Computed values

monoclinic YSc2Al3N6 [Cm] was studied in AM05 (remark: doubtful: it includes the strain energy of another functional's geometry), where its YSc5N6–YAl5N6 mixing energy (C2/m endmembers as reference) equals 109.1 meV/atom.